Formula  Space group  Case  Theory  Result
Ta2CrSe6  C2/m  -  rVV10  lattice parameter a 16.26 Å; unit cell dimension b 3.566 Å; cell parameter along the c axis 7.580 Å; mass density 7.074 g/cm³; mean NN distance 2.557 Å; β angle of the conventional unit cell 108.5 °
HfZrSn  P4/nmm  Ga substituting for Sn, 1 in 8  r²SCAN  lattice parameter a 4.135 Å; cell parameter along the c axis 7.869 Å; average distance from the impurity site to the 9 nearest atoms 2.907 Å; relative variation of the volume per atom -1.145 %
BaTaIr  P4/nmm, no. 129  -  r²SCAN  lattice parameter a 4.550 Å; cell parameter along the c axis 8.047 Å; mass density 10.18 g/cm³; mean NN distance 2.911 Å; mean bond length at the Ba site for 14-fold coordination 3.786 Å
BeZn₃Te₄  I-42m, no. 121  arsenic replacing tellurium, sublattice concentration 1/16  r²SCAN  lattice parameter a 5.949 Å; cell parameter along the c axis 11.99 Å; average distance from the impurity site to the 4 nearest atoms 2.372 Å; relative variation of the volume per atom -1.712 %